Formula	Case	Functional	Remark	Result
gaseous TiO(OH)⁻	triplet, anion of: hydroxooxotitanium	ωB97X-D3(BJ)	a ground state's spin is unsure	distance from the Ti centre to the nearest ligand O atom 1.662 Å; maximum Ti–O distance (central atom to ligand) 1.931 Å; θ_O-Ti-O 126 °
amorphous In2O3	In atom (bonded to 6 O; 3.38 Å from the defect) at an O vacancy holding two H (charge +2; as one H on metal and a hydroxyl; the missing O was bonded to 4 In; nearest metals In at 2.0 Å, In at 2.1 Å, In at 2.7 Å, In at 2.8 Å and In at 3.8 Å)	r2SCAN	not checked against measurements; a learned potential made the glass; without the cell's charged background, about 0.2 eV higher per unit of positive charge; with the core hole its sign may differ	initial-state ΔBE(In 1s) vs. the In mean in the defect-free film -0.06 eV; initial-state contribution to the In 1s binding energy shift, referenced to the same atom with no defect present -0.08 eV
ZB gallium arsenide	N-vacancy pair (N_As–V_As), charge-state-specific ground-state geometry	HSE06	-	(+/-) transition level above the valence band 0.78 eV; linear pressure coefficient of ε(+1/-1) − E_VBM -53 meV/GPa; linear pressure coefficient of E_CBM − ε(+1/-1) 171 meV/GPa
InGaZnO₄ (amorphous, quench rate = 270 K/ps)	O atom (neighbours Ga at 1.93 Å (which has 4 O), Ga at 2.00 Å (6 O), In at 2.23 Å (5 O), In at 2.55 Å (5 O); 2.48 Å from the defect) at an O vacancy (charge 0; the missing O was bonded to 1 In, 1 Ga and 2 Zn; nearest metals Zn at 1.8 Å, Ga at 1.9 Å, In at 2.0 Å, Zn at 2.5 Å and Zn at 3.7 Å)	r2SCAN	not checked against measurements; a learned potential made the glass; with the core hole its sign may differ	initial-state ΔBE(O 1s) vs. the O mean in the defect-free film -0.05 eV; initial-state contribution to the O 1s binding energy shift, referenced to the same atom with no defect present 0.44 eV